Computed values

compound & space group & case & functional & wavenumber of the lowest-lying optical phonon at the Brillouin zone centre (negative if imaginary) [cm-1] \\
\hline
W4Ta & R-3m & -1% biaxial strain in the (11-20) plane & GGA-PBEsol & 166.2 \\
Pd3AgCa8 & P422 & - & PET-MAD-S 1.6 (machine-learned potential) & -29.80 \\
Na2InGaTe4 & I-4 & at 8 GPa & GGA-PBEsol & 28.14 \\
VB2 & R-3m & +1.6% uniaxial strain along [0001], other dimensions held & GGA-PBEsol & 277.4 \\